Computed values

| formula | system | functional | remark | result |
|---|---|---|---|---|
| reaction Mo(C6H6)2* → Mo(cyclo[CCHCHCHCHCH])(C6H6)* + H* on Si-terminated tetragonal MoSi2(112) precovered with 4.8 I per nm² | cell cross-section 1.65 nm^2 | r2SCAN+rVV10//rev-vdW-DF2 | the same calculation in rev-vdW-DF2 missed its lab check on clean surfaces' barriers; includes a transfer of charge that depends on the cell, and is probably overstated; the surface itself rearranges; the layer rearranges into a higher form than its reference, and a lower one may exist; only an estimate, as no saddle converged | forward activation barrier from the adsorbed reactant 1.24 eV |
| cubic diamond (C) | silver on a lattice site, charge -2, spin 1/2, about Cs symmetry, nucleus: C with 3 C at 1.48 to 1.49 Å and 1 Ag at 1.91 Å, with the most spin | hybrid DFT (HSE06) | - | smallest-magnitude principal value of the ¹³C hyperfine tensor 25.8 MHz; middle principal component of the carbon-13 HFC tensor (ordered by magnitude) 25.9 MHz; principal ¹³C hyperfine coupling constant of largest magnitude 160 MHz; core contribution to A$_{iso}$(¹³C) -54.5 MHz |
| a-GaZnO (Ga:Zn = 5:1) | Ga atom (neighbours O at 1.82, 1.83 and 1.84 Å; nearest metal Ga at 2.80 Å; 1.68 Å from the defect) at an O vacancy with one H 2.5 Å away (charge 0; as H on metal; the missing O was bonded to 2 Ga and 1 Zn; the metals nearest to the vacant site are Ga at 1.7 Å, Ga at 1.8 Å, Zn at 2.4 Å, Ga at 2.9 Å and Ga at 3.1 Å) | LAK on r2SCAN geometries | a learned potential made the glass; this form is never the stable one in HSE06 | s-projected atomic spin population (PAW sphere) 0.027 electrons; p spin population ρ$_{p}$ inside the atom's PAW sphere 0.067 electrons; d-projected spin population within the atomic PAW sphere 0.020 electrons |
| the gas-phase protolysis Ir(CH2CHCHCH2)Cp + N2H4 → Ir(CH2CHCHCH2)(NH2NH) + CpH | - | ωB97M-V//ωB97X-D3(BJ) | this method missed its lab check on transition metals' reaction enthalpies | enthalpy of reaction at 298 K 155.1 kJ/mol; Gibbs free energy of reaction at 100 °C and 1 bar 147.7 kJ/mol; Gibbs free energy of reaction at 200 °C and 1 bar 145.4 kJ/mol; Gibbs free energy of reaction at 300 °C and 1 bar 143.0 kJ/mol; Gibbs free energy of reaction at 400 °C and 1 bar 140.7 kJ/mol |